First-principles data

Calculations on LiAgSe (space group Cmme) with r2SCAN yield an average volume per atom of 21.6 Å3/atom.
With PBEsol, we obtain for tetragonal Hg<sub>2</sub>Mg<sub>2</sub>Ca (space group No. 139) a formation enthalpy of -0.38 eV/atom.